Calculated properties

When aniline adsorbed on ruthenium (0001) surface with an ordered (2×2) oxygen adlayer in hcp hollows at 1/4 monolayer coverage (1.01 nm² cell) is calculated with optB88-vdW//r2SCAN+rVV10 (remark: not checked against measurements), the molecular adsorption energy (negative if bound) is -1.64 eV.

When (1-ethyl-1,4-cyclohexadiene)(ethylbenzene)ruthenium adsorbed on a full inhibitor layer of pyridine (bound by pyridine → C5H4N* + ½ H2; 4.5 per nm²) on clean TiN(100) (1.78 nm² cell) is calculated with r2SCAN+rVV10 (remark: not checked against measurements; its electronic state is in doubt), the molecular adsorption energy (negative if bound) is -0.66 eV.